First-principles data

## Ga2BaO4 [Cmc21, No. 36], (130) surface plane, outermost layer O (out of GaO), subsurface Ga (out of GaO) and Ba, from the bulk band edges
r2SCAN meta-GGA results
EA: 2.45 eV

## NiCo7Si16 [Fm-3m, No. 225], Si diffusing interstitially, path: the easiest
r2SCAN on a learned potential's paths results
migration energy barrier: 1.91 eV

## TaFeSe3 [P21/m, No. 11]
HSE06 hybrid DFT results
calculated single-layer band gap: 0.26 eV

## La2O4 [C2/m, No. 12], (001) surface plane, outermost layer O, subsurface La
r2SCAN meta-GGA results
isotropic surface stress f (tensile positive): 2.7 N/m